Calculated properties

bare Cu(111) surface, tetrakis(tert-butoxo)hafnium adsorbed on a full inhibitor layer of pyridine (bound by pyridine → C5H4N* + ½ H2; 4.7 per nm²), less one molecule per cell,, lateral cell area: 1.48 nm² by transition-state theory on optB88-vdW//r²SCAN+rVV10 (remark: not checked against measurements; with estimated vibrations) → activation energy for molecular desorption from the Arrhenius equation at 250 °C 1.14 eV, log10 of the molecular desorption rate constant in s⁻¹ at 150 °C 7.2, log10 of the molecular desorption rate constant in s⁻¹ at 250 °C 9.8, log10 of the molecular desorption rate constant in s⁻¹ at 350 °C 11.6
amorphous Al2O3 with 7.2 OH per 100 Å² of surface, PH3 adsorbed, lateral cell area: 1.11 nm² by transition-state theory on rev-vdW-DF2//r²SCAN+rVV10 (remark: not checked against measurements; includes a surface proton's move; one patch of a glass that a learned potential made; the slab has a lower form) → activation energy for molecular desorption from the Arrhenius equation at 250 °C 0.31 eV, log10 of the molecular desorption rate constant in s⁻¹ at 150 °C 11.0, log10 of the molecular desorption rate constant in s⁻¹ at 250 °C 11.8, log10 of the molecular desorption rate constant in s⁻¹ at 350 °C 12.2, log10 of the molecular desorption rate constant in s⁻¹ at 450 °C 12.5